Task: estimate the r2SCAN result for near-interface N_O plus H in an a-Al2O3/a-InGaZnO4 stack (d_int = 2.5 Å (in a-InGaZnO4, from interface #1)) (remark: one site in one model; shallow levels aren't counted; the passivant doesn't stay bonded at the defect; includes a wider rearrangement of the stack; a more oxidized form may be more stable).
Answer: energetically favored charge state with the Fermi level at the top of the valence band of amorphous InGaZnO4 6 e

Q: What does r2SCAN give for a Ga vacancy with added 3 H near the interface of amorphous SiO2 on amorphous InGaZnO4 (2.6 Å into the amorphous InGaZnO4 from interface 1) (remark: one site in one model; shallow levels aren't counted; includes a wider rearrangement of the stack)?
A: The energetically favored charge state with the Fermi level at the top of the valence band of amorphous InGaZnO4 is 2 e and the defect charge state with the Fermi level at the conduction band edge of amorphous InGaZnO4 is 0.00 e.